r2SCAN+rVV10 shifted to the HSE06 gap run on SrPuH2Cl8 in C2/m finished: static index of refraction (electronic only) = 1.72, high-frequency dielectric constant ε∞ = 2.96, refractive index at 589 nm = 1.76, double refraction at long wavelengths = 0.135, birefringence (λ = 589 nm) = 0.151, absorption threshold for vertical transitions at α = 1 μm⁻¹ = 3.47 eV
HSE06 run on Sc2V2O7 in C2/m finished: calculated electronic band gap = 1.28 eV
r2SCAN run on FeRhCu in P4/nmm finished: Fe 3d PDOS per atom integrated over occupied states = 6.6, Fe 3d-band center vs. EF (occupied states) = -3.24 eV, Rh 4d PDOS per atom integrated over occupied states = 8.4, Rh 4d-band center vs. EF (occupied states) = -2.78 eV, Cu 3d PDOS per atom integrated over occupied states = 9.7, Cu 3d-band center vs. EF (occupied states) = -2.78 eV
r2SCAN run on Sc2AgAu in Fm-3m finished: average volume per atom = 19.6 A^3/atom